Pt3Cd4 (space group C2/m); GGA-PBE; lattice parameter a: 12.55 Å; lattice constant b: 4.473 Å; unit-cell parameter c: 5.558 Å; density: 11.66 g/cm^3; average nearest-neighbor distance: 2.748 Å; β angle of the conventional unit cell: 109.1 deg
Pb3HfSn2O9 (space group P4/mmm), at 5 GPa; GGA-PBE; lattice parameter a: 4.102 Å; unit-cell parameter c: 12.23 Å; density: 9.536 g/cm^3; average nearest-neighbor distance: 2.210 Å; shortest Sn nearest-neighbour distance: 2.028 Å; maximum first-shell Sn–neighbour separation r_max: 2.051 Å